Computed values

1T-HfS2 (P-3m1), interstitial C, with the pure elements as reservoirs | r2SCAN+rVV10 with HSE06 band edges (remark: a lower state may be missing; not checked against measurements) | defect formation energy with E_F halfway between the VBM and CBM 3.91 eV | preferred defect charge q with the electron chemical potential at mid-gap 0.00 e
amorphous In-Ga-Zn oxide (In:Ga:Zn = 3:1:2), O atom (bonded to 1 In, 2 Ga and 2 Zn; to 1 In, 2 Ga and 1 Zn without the defect; 3.44 Å from the defect) at an O vacancy holding one H (charge -1; as H on metal; the missing O was bonded to 3 In and 1 Zn; nearest metals In at 1.7 Å, In at 2.1 Å, In at 2.5 Å, In at 2.7 Å and Zn at 3.7 Å) | r2SCAN (remark: not checked against measurements; a learned potential made the glass; it may ionize in a larger cell; metals trap two of the electrons, and in HSE06 such forms are almost never as stable as charge +1; without the cell's charged background, about 0.2 eV higher per unit of positive charge; with the core hole its sign may differ) | initial-state O 1s binding energy relative to the average for oxygen in the defect-free film -0.17 eV | ΔE_B(O 1s, initial state) with respect to the same site in the defect-free cell 0.00 eV
amorphous MoO3 with 4.1 OH per nm² (a model of molybdenum's native oxide), (benzene)(1,3-cyclohexadiene)ruthenium adsorbed, 1.46 nm² cell | optB88-vdW//r2SCAN+rVV10 (remark: not checked against measurements; one patch of a glass that a learned potential made) | molecular E_ads, negative for exothermic adsorption -1.92 eV
amorphous Ta2O5 with 4.7 OH per nm², reaction O-H* + Hf(MeCp)2Me(OMe) → O-Hf(MeCp)2Me* + MeOH (Hf(MeCp)2Me(OMe) = methoxo(methyl)bis(methylcyclopentadienyl)hafnium), 1.27 nm² cell, gas at 10 Pa | transition-state theory on HSE06-D3(BJ)//r2SCAN+rVV10 (remark: r2SCAN+rVV10 missed its lab check on sticking probabilities; one patch of a glass that a learned potential made; the adsorbed molecule has a nearly broken bond; the slab has a lower form; with estimated vibrations) | common logarithm of the net per-site reaction rate in s⁻¹ at 150 °C, competition from other reactions ignored 4.1 | common logarithm of the net per-site reaction rate in s⁻¹ at 250 °C, competition from other reactions ignored 4.1 | common logarithm of the net per-site reaction rate in s⁻¹ at 350 °C, competition from other reactions ignored 4.0 | common logarithm of the net per-site reaction rate in s⁻¹ at 450 °C, competition from other reactions ignored 3.9
alpha-alumina, Nb dopant on an Al site (NbAl), with the pure elements as reservoirs | rev-vdW-DF2 with HSE06 band edges (remark: not checked against measurements) | defect formation energy with E_F halfway between the VBM and CBM 4.30 eV | preferred defect charge q with the electron chemical potential at mid-gap 1 e
hydroxylated m-HfO₂(1̄11) with 2.3 terminal and 2.3 bridging OH groups per nm², reaction O-H* + Hf(NMe2)4 → O-Hf(NMe2)3* + HNMe2 (first ligand exchange), 1.31 nm² cell | r2SCAN+rVV10 | Hf–O distance for the bond formed in the reaction, in the product 1.91 Å
amorphous indium zinc oxide with an atomic In:Zn ratio of 1:3, O atom (bonded to 2 In and 2 Zn; 3.35 Å from the defect) (the higher in coupling of 2 such) at interstitial H (charge -1; as a hydroxyl; nearest metals Zn at 2.3 Å, Zn at 2.4 Å, In at 2.7 Å, Zn at 2.7 Å and Zn at 2.8 Å) | LAK on r2SCAN geometries (remark: such values missed their lab check; a learned potential made the glass; it may ionize in a larger cell; metals trap two of the electrons, and in HSE06 such forms are almost never as stable as charge +1) | ¹⁷O quadrupole coupling C_Q (eQV_zz/h) 1.98 MHz
amorphous oxide with a metal composition of In:Ga:Zn = 4:1:1, O atom (bonded to 3 In; 3.63 Å from the defect) at an O vacancy (charge 0; the missing O was bonded to 4 In; nearest metals In at 1.7 Å, In at 1.9 Å, In at 2.4 Å, In at 2.7 Å and In at 3.5 Å) | r2SCAN (remark: such values missed their lab check; a learned potential made the glass) | ¹⁷O quadrupole coupling C_Q (eQV_zz/h) 3.34 MHz | quadrupolar asymmetry parameter η_Q 0.37
bixbyite indium oxide (Ia3̄), Sc dopant on an In site (ScIn), on the In site with 6 O neighbours at a mean 2.19 Å, net spin 1 μB at charge +1 and 0 μB at charge 0 | DD-r2SCAN (remark: such barriers missed their lab check, and real ones can be far lower) | classical electron capture barrier at charge +1 from the configuration coordinate diagram 0.41 eV
heavily tellurium-doped Si₃Ge (P-4m2) with 4.17% silicon-site substitution (1.5×10²¹ cm⁻³), ordered alloy, periodic array of neutral dopants, site beside 2 Si and 2 Ge, at the undoped r2SCAN lattice, site symmetry mm2, no spin-orbit coupling | HSE06 on r2SCAN geometries (remark: this method missed its lab check; another form is close in energy, and other methods may prefer it) | calculated doping-induced band gap change between the host-like band edges -0.010 eV
a-InGaZnO₄ (cooling rate 3 K/ps), O atom (bonded to 1 In, 1 Ga and 1 Zn; 2.66 Å from the defect) at an O vacancy holding one H (charge -1; as H on metal; the missing O was bonded to 2 Ga and 1 Zn; nearest metals Zn at 1.4 Å, Ga at 1.4 Å, Ga at 2.0 Å, Zn at 3.4 Å and Zn at 3.7 Å) | LAK on r2SCAN geometries (remark: such values missed their lab check; a learned potential made the glass; it may ionize in a larger cell; metals trap two of the electrons, and in HSE06 such forms are almost never as stable as charge +1) | ¹⁷O quadrupole coupling C_Q (eQV_zz/h) 5.07 MHz
NbB₂ (niobium diboride) (P6/mmm), neutral missing Nb atom (VNb) | PBEsol on r2SCAN geometries (remark: not checked against measurements) | E_form vs. elemental bulk Nb 1.87 eV
wurtzite AlN (P63mc), Mo on Al's site, charge +3, atom: Al with 4 N at 1.86 to 2.02 Å, 3.2 Å from the defect | HSE06 ΔSCF on r2SCAN geometries (remark: such values missed their lab check, which had only other elements) | Al 2p core-level binding energy shift from the defect-free crystal 1.69 eV
the gas-phase ion-pair formation e⁻ + Si(NCO)4 → Si(NCO)3⁺ + NCO⁻ + e⁻ | PBE0-D3(BJ)//ωB97X-D3(BJ) (remark: not checked against measurements) | thermochemical reaction threshold ΔE(0 K) 9.12 eV
amorphous indium gallium oxide with an atomic In:Ga ratio of 3:1, O atom (bonded to 4 In at 2.14 to 2.24 Å), defect-free, quenched sample 1 | HSE06 on r2SCAN geometries (remark: such values missed their lab check; a learned potential made the glass) | ¹⁷O quadrupole coupling C_Q (eQV_zz/h) 2.28 MHz
wurtzite Al0.75Sc0.25N with Si on 18.8% of the cation sites and compensating vacancies on 6.25% of the cation sites, stress-free, one quasi-random Al24Sc12Si9N48 cell | r2SCAN+rVV10 | mass density ρ 3.350 g cm⁻³ | effective polar phonon frequency (⊥ c) 626 1/cm | effective polar phonon frequency along the c axis 422 1/cm
amorphous Si₃N₄ with surface densities of 4.3 NH₂ and 4.3 NH per nm², reaction [C2H3O2]* + RuCp2 → C5H5* + [C2H3O2]Ru(C5H5) (RuCp2 = bis(cyclopentadienyl)ruthenium) at a full inhibitor layer of acetic acid (bound by AcOH + NH2* → C2H3O2* + NH3; 4.3 per nm²), less one molecule per cell,, 1.16 nm² cell | rev-vdW-DF2//r2SCAN+rVV10 (remark: not checked against measurements; from a constrained structure, not a true saddle; its edge-sharing tetrahedra may be unusually reactive; one patch of a glass that a learned potential made; the slab has a lower form) | transition-state energy relative to the separated reactants 4.04 eV | E_a from the adsorbed state 4.72 eV
amorphous oxide with a metal composition of In:Ga:Zn = 2:1:3, Zn atom (bonded to 4 O; 3.70 Å from the defect) at an O vacancy holding one H (charge -1; as H on metal; the missing O was bonded to 1 In, 1 Ga and 2 Zn; nearest metals In at 1.9 Å, Ga at 1.9 Å, Zn at 2.4 Å, Zn at 2.4 Å and Zn at 3.4 Å) | r2SCAN (remark: such values missed their lab check; a learned potential made the glass; it may ionize in a larger cell; metals trap two of the electrons, and in HSE06 such forms are almost never as stable as charge +1) | nuclear quadrupole coupling constant C_Q of ⁶⁷Zn -20.8 MHz | quadrupolar asymmetry parameter η_Q 0.71
solid C6H16F4N2Si (SMILES C[N+]1(C)CC[N+](C)(C)[Si-2]1(F)(F)(F)F), molecular crystal, space group P21, 2 formula units per primitive cell | r2SCAN-D4//rev-vdW-DF2 (remark: the same calculation in rev-vdW-DF2 missed its lab check on differences between like compounds) | magnitude of the static lattice energy (vibrations neglected) 123.5 kJ mol⁻¹ | enthalpy of sublimation at 298 K 116.8 kJ mol⁻¹ | dispersion component (D4) of the static energy of sublimation 46.9 kJ mol⁻¹
(101)-oriented α-cristobalite SiO₂ with a single-silanol surface concentration of 4.9 × 10¹⁴ cm⁻², O atom (in C2H8HfInO3; bonded to H, Hf and In) of the adsorbed product of the step Hf-O-H* + InMe3 → Hf-O-InMe2* + CH4 (earlier: HfCl4 binds at O-H and loses Cl as HCl, then H2O replaces the grafted group's Cl with OH, releasing HCl (three times)), coverage 0.61 per nm² | r2SCAN ΔSCF on r2SCAN+rVV10 geometries (remark: its lab check passed, but had no case like this; the product may have lower forms) | binding energy E_b of the oxygen 1s level with respect to the vacuum level of the surface without adsorbates (calibrated to one measured line) 538.11 eV | XPS chemical shift of O 1s from the substrate component 0.14 eV | initial-state contribution to the O 1s core-level shift relative to the substrate peak 0.18 eV | relaxation contribution to the O 1s chemical shift with respect to the substrate peak -0.04 eV
the reaction chain-C6* → CCCCC* + C* on Si-terminated CoSi2(111), chain-C6: a chain of bare carbon atoms | RPBE//rev-vdW-DF2 (remark: not checked against measurements; the surface itself rearranges) | ΔE_rxn (species adsorbed separately) 0.87 eV
rutile polymorph of TiO₂, (101) film strained 25% of the way to the lattice of MoO2, space group P21/c, the ideal rutile cell's axes, single domain at 0 K and fixed strain | LDA (remark: the same calculation in r2SCAN+rVV10 missed its lab check; undoped rutile TiO2 comes out much too soft) | relative permittivity normal to the film between −1 and +1 MV/cm 275 | induced polarization along the film normal at E = 1 MV/cm 24.29 μC/cm² | out-of-plane energy storage density at 1 MV/cm 10.27 J/cm³
P21/c Hf₀.₅Zr₀.₅O₂, clamped to the polar phase's (111) plane at +2% biaxial strain, in its own lowest orientation, one quasi-random Hf16Zr16O64 cell | r2SCAN (remark: not checked against measurements) | pseudocubic lattice parameter, shortest axis 4.966 Å | intermediate pseudocubic lattice parameter 5.132 Å | longest pseudocubic lattice parameter 5.331 Å
amorphous In-Ga-Zn oxide (In:Ga:Zn = 1:3:6), O atom (neighbours Ga at 1.78 Å (which has 3 O), Ga at 1.79 Å (4 O), Zn at 2.25 Å (5 O); 2.64 Å from the defect) at an O vacancy (charge +1; the missing O was bonded to 1 Ga and 3 Zn; nearest metals Ga at 1.8 Å, Zn at 1.9 Å, Zn at 2.1 Å, Zn at 2.6 Å and Zn at 3.3 Å) | r2SCAN (remark: a learned potential made the glass; this form is never the stable one in HSE06) | spin-up minus spin-down s-electron count in the atomic PAW sphere 0.005 electrons | p-projected spin density integrated over the atomic PAW sphere 0.058 electrons